DFT results

a rearranged form of fluorinated wurtzite ZnO(10-10), with F, after replacing 1.5 O per nm² by 2 F each (1.34 nm² cell) was studied in rev-vdW-DF2//r2SCAN+rVV10 (remark: a rebuilt layer, which a real surface needn't reach), where its change in the vacuum level from the unmodified surface, with potentials aligned deep in the slab equals 0.25 eV.
Within rev-vdW-DF2//r2SCAN+rVV10, silicon (100) surface, initially bare with p(2×2) buckled dimers, with 10.2 × 10¹⁴ F atoms/cm² adsorbed (periodic surface cell, 1.18 nm² in area) (remark: a rebuilt layer, which a real surface needn't reach; r2SCAN+rVV10 missed its lab check on level shifts) is found to have a change in the vacuum level from the unmodified surface, with potentials aligned deep in the slab of 1.29 eV.
HF-treated amorphous HfO2 (bare before treatment, 2.5 HF/nm² adsorbed) (periodic surface cell, 1.20 nm² in area) was studied in RPBE//r2SCAN+rVV10 (remark: a rebuilt layer, which a real surface needn't reach; one patch of a glass that a learned potential made), where its change in the vacuum level from the unmodified surface, with potentials aligned deep in the slab equals -0.61 eV.
Within RPBE//r2SCAN+rVV10, a rearranged form of fluorinated β-Ga2O3(010), with terminal F and bridging F, after replacing 1.5 O per nm² by 2 F each (periodic surface cell, 1.37 nm² in area) is found to have a change in the vacuum level from the unmodified surface, with potentials aligned deep in the slab of -0.24 eV.